DFT results

DFT (PBEsol) run on tetragonal Nb2VAu2 (I4/mmm, no. 139), neutral Nb-on-Au antisite defect (Nb(Au)), 25-atom host supercell finished: DOS near EF (about ±0.4 eV) = 0.815 states/eV per atom
DFT (PBEsol) run on rhombohedral WSi4C5 (R3m, no. 160), neutral interstitial O atom (O(i)), 40-atom host supercell finished: DOS near EF (about ±0.4 eV) = 0.158 states/eV per atom
DFT (r2SCAN) run on hexagonal Mn4AuC2As (P-6m2, no. 187), Re incorporated on the Mn sublattice (Re(Mn)) (site 1 of 2), 1 out of 16 finished: DOS near EF (about ±0.4 eV) = 0.430 states/eV per atom, spin polarisation of the electronic states near the Fermi level = -18.21 %, total spin magnetic moment of the cell = 39.71 Bohr magnetons, highest spin moment of any atom = 2.929 Bohr magnetons
DFT (LDA) run on tetragonal PdCuZn2 (P4/mmm, no. 123), Ag incorporated on the Pd sublattice (Ag(Pd)), 1 out of 8 finished: DOS near EF (about ±0.4 eV) = 0.316 states/eV per atom
DFT (LDA) run on CsKIn2Pb2 (P4mm), neutral Cs interstitial, 24-atom cell (remark: doubtful) finished: DOS near EF (about ±0.4 eV) = 0.234 states/eV per atom
hybrid DFT (HSE06) run on cubic Ba4SrB3N6 (Im-3m, no. 229), Ca incorporated on the Ba sublattice (Ca(Ba)), 1 out of 8 finished: DOS near EF (about ±0.4 eV) = 0.361 states/eV per atom
DFT (r2SCAN) run on rhombohedral MgNi2SbO6 (R3, no. 146) finished: DOS near EF (about ±0.4 eV) = 0.205 states/eV per atom, spin polarisation of the electronic states near the Fermi level = 99.28 %, highest spin moment of any atom = 1.418 Bohr magnetons
DFT (r2SCAN) run on CaPt2Ga2 (P4/nmm) finished: DOS near EF (about ±0.4 eV) = 0.406 states/eV per atom
DFT (PBEsol) run on tetragonal Sr2Rh4Sn3Sb (P-4m2, no. 115), neutral Sn vacancy (V(Sn)) (4-fold site), 30-atom host supercell finished: DOS near EF (about ±0.4 eV) = 0.585 states/eV per atom
DFT (LDA) run on Ge18S18AsSe17, ultrathin sheet finished: DOS near EF (about ±0.4 eV) = 0.239 states/eV per atom
DFT (PBEsol) run on tetragonal LaRhPdSi2 (I-4m2, no. 119), neutral Rh-on-Si antisite defect (Rh(Si)), 25-atom host supercell finished: DOS near EF (about ±0.4 eV) = 0.654 states/eV per atom
DFT (r2SCAN) run on monoclinic Pt4Ni2GeSi2 (Pm, no. 6), Sb incorporated on the Si sublattice (Sb(Si)) (site 2 of 2), 1 out of 8 finished: DOS near EF (about ±0.4 eV) = 0.242 states/eV per atom
HISS run on Zr4FeNi (I422), Cu substituting for Ni, 1 in 4 finished: DOS near EF (about ±0.4 eV) = 0.651 states/eV per atom
AM05 run on anticotunnite Mg2Si, Sn incorporated on the Si sublattice (Sn(Si)), 1 out of 16 finished: DOS near EF (about ±0.4 eV) = 0.237 states/eV per atom
hybrid DFT (HSE06) run on monoclinic Fe6Co2PdNi3 (P2/m, no. 10), Al incorporated on the Co sublattice (Al(Co)), 1 out of 4 finished: DOS near EF (about ±0.4 eV) = 0.355 states/eV per atom, spin polarisation of the electronic states near the Fermi level = -48.22 %, total spin magnetic moment of the cell = 45.59 Bohr magnetons, highest spin moment of any atom = 3.269 Bohr magnetons
DFT (LDA) run on orthorhombic CuSbSnS4 (Imma, no. 74) finished: DOS near EF (about ±0.4 eV) = 0.265 states/eV per atom